Calculated properties

NdAsS (Pnma) by r²SCAN -> σ$_{abs}$/V for a small spherical nanoparticle in water at λ = 400–700 nm 12 μm²/μm³, σ$_{abs}$/V for a small spherical nanoparticle in water at λ = 700–1350 nm 3.7 μm²/μm³
HgMgF$_{6}$ (R-3) by r²SCAN -> saturation magnetization 0.22 T